PBEsol predicts that ZnPtPd<sub>2</sub> [P4/mmm, No. 123] has a resistivity times mean free path, ρλ (in the basal plane) of 6.684 10⁻¹⁶ Ω m², a resistivity times mean free path, ρλ (along c) of 6.354 10⁻¹⁶ Ω m², a Poisson's ratio (Hill average) of 0.378, a longitudinal speed of sound in a polycrystal of 4.486 km/s, a transverse speed of sound in a polycrystal of 1.987 km/s and an elastic Debye temperature of 275.0 K.
PBEsol predicts that TiTaAl [P6<sub>3</sub>/mmc, No. 194] has a resistivity times mean free path, ρλ (in the basal plane) of 27.40 10⁻¹⁶ Ω m², a resistivity times mean free path, ρλ (along c) of 17.05 10⁻¹⁶ Ω m², a Poisson's ratio (Hill average) of 0.257, a longitudinal speed of sound in a polycrystal of 5.643 km/s, a transverse speed of sound in a polycrystal of 3.226 km/s and an elastic Debye temperature of 421.2 K.